When TaLa3O7 (C222_1) is calculated with r2SCAN meta-GGA, the softest optical mode frequency at q = 0 (negative if unstable) is 21.31 cm-1.